Formula & Symmetry & System & Method & Density of states within about 0.4 eV of the Fermi level [states/eV per atom] \\
\hline
PdAgCu4Sn2 & Pm & - & DFT (r2SCAN) & 0.297 \\
tetragonal ZrNi$_2$Si$_2$ & I4/mmm & substitutional Ir impurity at the Si site (Ir$_\text{Si}$), substitution level 1/10 & hybrid DFT (HSE06) & 0.410 \\
rhombohedral Hf$_2$CS & R3m & substitutional N impurity at the S site (N$_\text{S}$), x_N = 11.1% & r2SCAN+D3(BJ)-ATM & 0.141 \\
tetragonal TaCoCuAl & P4mm & substitutional Au impurity at the Co site (Au$_\text{Co}$), substitution level 1/8 & DFT (r2SCAN) & 0.598 \\